We ran r²SCAN+U on CrInNa2O4 [P2/m] and found that its electron effective mass along a direction 2° from [100] is 0.35 m₀, its electron effective mass along [010] is 0.42 m₀ and its electron effective mass at 2° from the normal to the ab plane is 0.50 m₀. We ran r2SCAN on Cr2OSe [P21/m] and found that its electron effective mass along a direction 21° from [100] is 0.69 m₀, its effective mass m_n* for electrons 4° away from [101] is 1.8 m₀ and its electron effective mass along [010] is 3.3 m₀. When SrHBr3 [Pna21] is calculated with r²SCAN+rVV10, the electron effective mass along [010] is 0.34 m₀, the electron effective mass along c is 0.38 m₀ and the conduction-band effective mass along a is 0.41 m₀. When K2(O2)F2 [P21/c] is calculated with r2SCAN, the electron effective mass along c is 3.8 m₀ and the electron effective mass along [010] is 16 m₀. When C20H16ClNO [P-1] is calculated with r²SCAN+rVV10, the conduction-band effective mass along a is 2.1 m₀ and the effective mass m_n* for electrons 13° away from [111] is 12 m₀. We ran r2SCAN on β-AsLiO6U and found that its conduction-band effective mass along a is 49 m₀. When Ba3GeSe5 [Pnma] is calculated with r²SCAN+rVV10, the electron effective mass along [010] is 0.48 m₀, the electron effective mass along c is 1.5 m₀ and the conduction-band effective mass along a is 1.9 m₀. When SrPbHf2O6 [Imm2] is calculated with r2SCAN, the conduction-band effective mass along a is 0.42 m₀, the electron effective mass along [010] is 0.44 m₀ and the electron effective mass along c is 0.85 m₀. We ran r2SCAN on F4RbTl [Pbcm] and found that its electron effective mass along c is 0.70 m₀, its electron effective mass along [010] is 0.72 m₀ and its conduction-band effective mass along a is 0.87 m₀. When kotoite (B2Mg3O6) is calculated with r2SCAN, the electron effective mass along [010] is 0.37 m₀, the electron effective mass along c is 0.52 m₀ and the conduction-band effective mass along a is 0.53 m₀. When RbScSe4Si [P21/m] is calculated with r²SCAN+rVV10, the electron effective mass along [010] is 0.65 m₀, the electron effective mass along a direction 8° from [100] is 1.4 m₀ and the electron effective mass at 8° from the normal to the ab plane is 11 m₀. When C6H13Cl2NO2PtS [P-1] is calculated with r²SCAN+rVV10, the m_e* at 21° from the (100) plane normal is 0.86 m₀, the effective mass m_n* for electrons 17° away from [1−1−1] is 4.1 m₀ and the effective mass m_n* for electrons 15° away from [11−1] is 16 m₀. We ran r²SCAN+rVV10 on CuLuSrTe3 [Cmcm] and found that its conduction-band effective mass along a is 0.25 m₀, its electron effective mass along [010] is 0.89 m₀ and its electron effective mass along c is 0.91 m₀. When BrFe2I5 [P1] is calculated with r²SCAN+U+rVV10, the [111]-direction electron mass is 1.6 m₀. When AlCrO6W [P-31c] is calculated with r²SCAN+U, the electron effective mass in the ab plane is 2.4 m₀ and the electron effective mass along c is 1.5 m₀. When C18H9BO3 [C2/c] is calculated with r²SCAN+rVV10, the electron effective mass along c is 1.6 m₀, the electron effective mass along [010] is 2.1 m₀ and the effective electron mass along a* is 32 m₀. We ran r²SCAN+rVV10 on CsLiPuS3 [P21/m] and found that its electron effective mass along [010] is 7.8 m₀ and its effective mass m_n* for electrons 3° away from [101] is 16 m₀. We ran r²SCAN+rVV10 on C22H22O4 [P-1] and found that its effective electron mass along a direction 20° from [010] is 4.5 m₀, its effective mass m_n* for electrons 30° away from [111] is 8.7 m₀ and its effective mass m_n* for electrons 17° away from [10−1] is 11 m₀. We ran r²SCAN+rVV10 on S12Sn5Ti3 [Pm] and found that its electron effective mass along [010] is 0.47 m₀, its electron effective mass along a direction 10° from [100] is 6.9 m₀ and its electron effective mass at 10° from the normal to the ab plane is 14 m₀. We ran r2SCAN on RbCuBeSe2 [Cmme] and found that its conduction-band effective mass along a is 0.49 m₀, its electron effective mass along c is 0.49 m₀ and its electron effective mass along [010] is 0.59 m₀. We ran r2SCAN on trirutile LiNbO6W and found that its electron effective mass in the ab plane is 1.5 m₀ and its electron effective mass along c is 5.1 m₀. When Cs2ReO3Cl3 [Pnma] is calculated with r²SCAN+rVV10, the electron effective mass along [010] is 3.2 m₀. When F6NaTlZr [P-31c] is calculated with r2SCAN, the electron effective mass in the ab plane is 2.1 m₀ and the electron effective mass along c is 1.6 m₀. We ran r²SCAN+rVV10 on CuF2O6S2 [P-1] and found that its electron effective mass along a direction 3° from [100] is 27 m₀.